optB88-vdW//rev-vdW-DF2 run on the reaction NH2* → NH* + H* on Mo(110) precovered with 7.1 NH per nm², 1.12 nm² cell (remark: the same calculation in rev-vdW-DF2 missed its lab check on clean surfaces' barriers; the layer has a lower arrangement that the search missed; the barrier may be too high, as the path starts above the reactants' lowest state; the layer rearranges into a lower form than its reference; the search may have missed a lower arrangement of the layer) finished: energy barrier for the surface reaction from the adsorbed initial state = 0.69 eV, ΔΔE_TS (covered − clean, each vs. gas phase) = 0.32 eV
optB88-vdW//rev-vdW-DF2 run on NH2NH(ads) on PhEt/Ru(0001) (PhEt coverage 1.3 nm⁻²), 1.59 nm² cell, PhEt: ethylbenzene (remark: the same calculation in rev-vdW-DF2 missed its lab check on clean surfaces) finished: E_f (vs. NH3(g), H2(g)) = 0.39 eV
r²SCAN ΔSCF on r²SCAN+rVV10 geometries run on OH-terminated amorphous SiO2 (4.1 OH nm⁻²), Si atom (in C2H6NSi; bonded to H, N and C, and to O of the surface) of the adsorbed product of the step O-SiH(NMe2)2* → O-SiH(NMeCH2)* + HNMe2 (earlier: SiH(NMe2)3 binds at O-H and loses NMe2 as HNMe2), coverage 0.69 per nm² (remark: its lab check passed, but had no case like this; one small patch, and a learned potential made the glass; the surface is metastable, as it has a lower form; the product may have lower forms) finished: E_B(Si 2p3/2) (adsorbate-free surface E_vac = 0, calibrated to one experimental line) = 107.70 eV, Si 2p3/2 core-level shift with respect to the substrate line = -1.16 eV, initial-state Si 2p3/2 chemical shift referenced to the substrate signal = -1.02 eV, relaxation contribution to the Si 2p3/2 chemical shift with respect to the substrate peak = -0.14 eV
HSE06 on r²SCAN geometries run on amorphous phase of In-Ga-Zn-O with 10:1:1 cation stoichiometry, O atom (bonded to 4 In; 3.31 Å from the defect) at interstitial H (charge -1; as a hydroxyl; nearest metals In at 2.6 Å, In at 2.6 Å, In at 2.8 Å, In at 2.9 Å and In at 3.0 Å) (remark: such values missed their lab check; a learned potential made the glass; it may ionize in a larger cell; metals trap two of the electrons, and in HSE06 such forms are almost never as stable as charge +1; includes a lasting rearrangement of the glass) finished: nuclear quadrupole coupling constant C_Q of ¹⁷O = -2.42 MHz
PBEsol (partly with r²SCAN force constants) + T-matrix and Boltzmann transport run on 3C-SiC (F-43m), Ba on C's site, charge +4, no free-carrier scattering, 1e20 defects/cm³ (remark: the same calculation in r2SCAN missed its lab check on dopants that give free carriers; the defect's scattering is probably a little low; from a small supercell, whose images affect the defect strongly) finished: average inverse relaxation time for phonon-defect scattering at 2 THz = 1400 ns⁻¹, average inverse relaxation time for phonon-defect scattering at 3 THz = 14 ns⁻¹, average inverse relaxation time for phonon-defect scattering at 4 THz = 18 ns⁻¹, average inverse relaxation time for phonon-defect scattering at 6 THz = 56 ns⁻¹, average inverse relaxation time for phonon-defect scattering at 8 THz = 190 ns⁻¹, average inverse relaxation time for phonon-defect scattering at 12 THz = 200 ns⁻¹
DFT (PBEsol) run on C (Fd-3m, cubic), Cl at an interstitial site (Cl_i), charge -1 (remark: from a small supercell, whose images affect the defect strongly) finished: on-site force constant of Cl along the softest direction = 14.5 eV/Å², on-site IFC of Cl (intermediate axis) = 50.0 eV/Å², on-site IFC of Cl (stiffest axis) = 89.4 eV/Å²
ωB97M-V//r²SCAN+rVV10 run on amorphous Al2O3 surface with an OH density of 7.2 nm⁻², reaction [C5HF6O2]* + Mo(CO)6 → [C5HF6O2]Mo(CO)5* + CO at a full inhibitor layer of hexafluoroacetylacetone (enol) (bound by Hhfac + OH* → C5HO2F6* + H2O; 2.7 per nm²), less one molecule per cell,, 1.11 nm² cell (remark: not checked against measurements; one patch of a glass that a learned potential made; the slab has a lower form) finished: E_TS − E(separated reactants) = 0.99 eV, energy barrier with respect to the adsorbed state = 1.59 eV, adsorbed-product state energy with respect to the isolated reactants = 0.94 eV, reaction energy between isolated reactants and isolated products = 0.95 eV
RPBE-D3//r²SCAN+rVV10 run on CH4/β-Si3N4(0001) (clean surface), coverage 0.67 per nm², intact (remark: not checked against measurements; the surface is metastable, as it has a lower form; at best metastable, as a reacted form is lower in r2SCAN+rVV10) finished: E_ad (negative values indicate attraction to the surface) = -0.25 eV
DFT (PBEsol) run on perovskite polymorph of KNbO3, (001) film at 0% biaxial strain, space group R3m, pseudocubic axes a ≤ b (remark: not checked against measurements) finished: a = 4.005 Å, unit-cell dimension b = 4.005 Å, unit-cell dimension c = 4.005 Å, unit-cell volume per formula unit (V/Z) = 64.23 Å3, mean interoctahedral B–X–B bond angle = 171.8 deg, maximum deviation of the cell angles from 90° = 0.1 deg
DFT (r2SCAN) run on rock-salt TiN(001) / bcc Mo(110) junction, listed from the bottom up, matched at 5:7 surface cells, strained by up to 2.6%, each crystal's close-packed rows turned from the last one's by 9° (remark: an idealized interface) finished: interlayer spacing (between the lower TiN and the upper Mo) = 2.13 Å, d_min(N–Mo) across the lower TiN/upper Mo interface = 2.11 Å, d_min(Ti–Mo) across the lower TiN/upper Mo interface = 2.56 Å
ωB97M-V//ωB97X-D3(BJ) run on gas-phase dissociative attachment (e + SiH(CF3) → CF3 + SiH⁻) (remark: not checked against measurements) finished: thermochemical reaction threshold ΔE(0 K) = 2.01 eV
optB86b-vdW run on bilayer of α-In2Se3 (fourfold side up) on α-In2Se3 (fourfold side down) sliding from AbBcA BcAaB to AbBcA CaBbC stacking, sites lettered from the bottom, anions in capitals (remark: not checked against measurements; sensitive to the choice of valence shells) finished: interlayer binding energy (in AbBcA BcAaB stacking) = 20.79 meV/Å², peak interlayer shear stress (out of AbBcA BcAaB stacking) = 454 MPa